First-principles data

Calculations on orthorhombic NiSbO4 (space group Cmmm, No. 65) with DFT (r2SCAN) yield a net magnetization of 0.17 μB/atom. With DFT (r2SCAN), we obtain for orthorhombic AcMg2Cu (130) (space group Cmcm, No. 63) a surface energy of 0.86 J/m2. Calculations on tetragonal Cu2BeGeTe4 (space group I-42m, No. 121) (temperature: 300) with Boltzmann equation in r²SCAN+rVV10 yield a r2SCAN BTE mode-averaged phonon linewidth normalized by frequency at 300 K of 0.91 % and a r2SCAN BTE coherent share of κ_lat at 300 K of 0.52 %. Calculations on hexagonal Sc3Al (space group P63/mmc, No. 194) with DFT (r2SCAN) yield a hyperbolic window width ΔE of 0.00 eV, a C* of 8, a lightness index L* of 77, a redness (a*) of 3, a b* color value (+ yellow, − blue) of 7 and a minimum plasma energy over polarizations of 2.71 eV. Calculations on monoclinic Cu3MgFe2O8 (space group C2/m, No. 12) (temperature: 300, grain: 20, mass of: Mg, mass: 300.0) with Boltzmann equation in r²SCAN+U, with Mg's mass set to 300 (remark: without scattering by electrons or spins) yield a b-axis lattice thermal conductivity κl at T = 300 K from Boltzmann transport theory in r2SCAN+U, with one element assigned a different mass of 12.45 W/(m K), a lattice thermal conductivity along the c axis at 300 K (BTE, r2SCAN+U, one element's mass altered) of 11.45 W/(m K) and a mean LTC at 300 K and 20 nm grain size from BTE calculations in r2SCAN with a Hubbard U correction after changing one element's atomic mass of 3.89 W/(m K). Calculations on LaGaTe2 (space group P21/m) with a fit to the RPA's screening (on r²SCAN's bands) yield a range-separation parameter of the model dielectric function of 1.23 Å⁻¹. Calculations on orthorhombic LiSnI3 (010) (space group Cmc21, No. 36) with DFT (r2SCAN) yield a surface energy of 0.02 J/m2. With DFT (r2SCAN), we obtain for Sc2TaC2 (space group P3m1) a crystal density of 6.70 g/cm³, a cohesive energy per atom of 6.79 eV/atom and a D(EF) of 0.481 per eV per atom. With DFT (r2SCAN), we obtain for tetragonal Fe5Ir4 (space group I4/mmm, No. 139) a volume of 13.2 Å³ per atom. With linear response in r²SCAN, we obtain for rhombohedral In3Se4 (space group R-3m, No. 166) an electron-phonon interaction constant λ of 0.72. Calculations on hexagonal Ca3N (space group P63/mcm, No. 193) with DFT-PBEsol yield a bulk modulus B of 27 GPa. Calculations on monoclinic C2Cl4F2 (space group C2/m, No. 12) with r²SCAN+D4 yield a volume of 19.6 Å³ per atom.